{"formula": "GaAgOS", "sg": "P21/c, monoclinic", "xc": "DFT-r2SCAN", "strong-absorption onset (α = 10 μm⁻¹) [eV]": 3.224, "R(589 nm) [%]": 18.40, "index of refraction at 589 nm": 2.490, "extinction coefficient κ (λ = 589 nm)": 0.162, "index of refraction at 193 nm": 2.094, "extinction coefficient κ (λ = 193 nm)": 1.644}
{"formula": "Zr2TiS5Se", "sg": "Cm, monoclinic", "case": "-0.75% (001) biaxial strain", "xc": "rev-vdW-DF2", "strong-absorption onset (α = 10 μm⁻¹) [eV]": 1.152, "R(589 nm) [%]": 42.26, "index of refraction at 589 nm": 3.315, "extinction coefficient κ (λ = 589 nm)": 2.084, "index of refraction at 193 nm": 1.618, "extinction coefficient κ (λ = 193 nm)": 1.979}
{"formula": "aluminum bismuth telluride AlBiTe", "sg": "Pnma, orthorhombic", "xc": "B3PW91", "strong-absorption onset (α = 10 μm⁻¹) [eV]": 2.530, "R(589 nm) [%]": 32.98, "index of refraction at 589 nm": 3.698, "extinction coefficient κ (λ = 589 nm)": 0.015, "index of refraction at 193 nm": 1.315, "extinction coefficient κ (λ = 193 nm)": 2.373}
{"formula": "Cu2LiNa2FrP2", "sg": "C2/m, monoclinic", "case": "4 GPa", "xc": "DFT-r2SCAN", "strong-absorption onset (α = 10 μm⁻¹) [eV]": 1.560, "R(589 nm) [%]": 30.98, "index of refraction at 589 nm": 3.243, "extinction coefficient κ (λ = 589 nm)": 0.890, "index of refraction at 193 nm": 1.259, "extinction coefficient κ (λ = 193 nm)": 1.454}
{"formula": "CdAg2SiS2Se2", "sg": "C2, monoclinic", "case": "+0.8% (001) biaxial strain", "xc": "DFT-r2SCAN", "strong-absorption onset (α = 10 μm⁻¹) [eV]": 2.783, "R(589 nm) [%]": 22.72, "index of refraction at 589 nm": 2.809, "extinction coefficient κ (λ = 589 nm)": 0.174, "index of refraction at 193 nm": 2.216, "extinction coefficient κ (λ = 193 nm)": 1.520}
{"formula": "Te2O3F2", "sg": "P-1", "case": "+1.2% uniaxial strain along [100]", "xc": "r²SCAN+D3(BJ)", "strong-absorption onset (α = 10 μm⁻¹) [eV]": 4.173, "R(589 nm) [%]": 13.24, "index of refraction at 589 nm": 2.144, "extinction coefficient κ (λ = 589 nm)": 0.000, "index of refraction at 193 nm": 2.096, "extinction coefficient κ (λ = 193 nm)": 0.993}
{"formula": "WTeO6", "sg": "P3, trigonal", "xc": "evGW0@r²SCAN", "strong-absorption onset (α = 10 μm⁻¹) [eV]": 4.300, "R(589 nm) [%]": 15.66, "index of refraction at 589 nm": 2.310, "extinction coefficient κ (λ = 589 nm)": 0.000, "index of refraction at 193 nm": 1.749, "extinction coefficient κ (λ = 193 nm)": 1.479}
{"formula": "ZrHfSi2C4", "sg": "P3m1, trigonal", "case": "under biaxial strain of +4.5% in the (0001) plane, other dimensions fixed", "xc": "DFT-PBEsol", "strong-absorption onset (α = 10 μm⁻¹) [eV]": 1.126, "R(589 nm) [%]": 32.71, "index of refraction at 589 nm": 3.522, "extinction coefficient κ (λ = 589 nm)": 0.700, "index of refraction at 193 nm": 1.873, "extinction coefficient κ (λ = 193 nm)": 2.550}